[HSE06-D3(BJ)//r2SCAN+rVV10] 6-coordinate surface site on α-AlF3(01-12), reaction Al* + 3 F* + 2 NMe3(g) → Al vacancy + AlF3(NMe3)2(g) at a top Al atom (originally bonded to 6 F), 1.92 nm² supercell (remark: not checked against measurements): overall reaction energy per removed atom = 2.37 eV